Simulation summary

- near-interface Sn_Zn in an a-Al₂O₃/a-InGaZn₄O₇ stack, d = 7.0 Å from interface 2 into a-InGaZn₄O₇, local coordination 4 × O: TASK (remark: one site in one model; shallow levels aren't counted) thermodynamically stable charge state for all Fermi levels in the gap of amorphous InGaZn₄O₇ 2 e
- reaction TiCpCl3* + SiH3* → TiCpCl2* + SiH3Cl* on Si/Ti-terminated Ti5Si3(0001): rev-vdW-DF2 (remark: this method missed its lab check; the program warned about an electronic state) reaction barrier referenced to the separately adsorbed reactants 2.14 eV